crystal, symmetry, system, theory, remark, result
gas-phase NH₂⁺ formation via e⁻ + Al(NH₂)₂ → Al(NH₂) + NH₂⁺ + 2e⁻, -, -, PBE0-D3(BJ)//ωB97X-D3(BJ), not checked against measurements, thermochemical threshold energy at 0 K 13.77 eV
V_O–S complex near the a-HfO₂/a-In₂O₃ interface, -, "d_int = 1.0 Å (in a-HfO₂, from interface #1)", DFT-r2SCAN, one site in one model; a metastable level in HSE06; the same calculation in HSE06 missed its lab check, transition level above valence band of amorphous In2O3 (+1/0) 0.45 eV
"Si nitride Si-N bond cleavage by H₂PO₄⁻ (Si(NHSiH₃)₂(OH)-NHSiH₃ cluster, aqueous phase)", -, "+3 explicit H2O, 1 M etchant, associative route, 2nd alternative to the lowest route found", LC-ωPBE-D3(BJ)/SMD//B3LYP-D4, this method missed its lab check; ωB97M-V's Si-N barriers are far below those from measured etch rates, Gibbs energy barrier at 25 °C (largest rise from the reactants or any minimum reached first) 65.4 kJ/mol
rhombohedral lead zirconate titanate 50/50, No. 160, Nb dopant on a Zr site (Nb_Zr), r²SCAN with HSE06 band edges, this method missed its lab check, highest stable charge 1 e